Simulation summary

[PBEsol] La2Ag2O5 (space group C2/m), under biaxial strain of -1.5% in the (100) plane: DOS within ~0.2 eV of E_F = 0.286 states/eV per atom, mean in-plane stress (negative in compression) = -3.253 GPa
[PBEsol] Ag2CuIn (space group F-43m): DOS within ~0.2 eV of E_F = 0.267 states/eV per atom, average electron speed at the Fermi level = 13.18 10⁵ m/s, Drude ħω_p (rms average over x, y and z) = 8.565 eV, ρ_0λ averaged over transport directions = 8.942 10⁻¹⁶ Ω m², single-crystal elastic constant C11 = 165.6 GPa, single-crystal elastic constant C12 = 93.18 GPa